Simulation summary

BeGeP2 in I-42d
functional: GGA-PBEsol
remark: without LO-TO splitting
highest zone-center phonon frequency: 617 cm⁻¹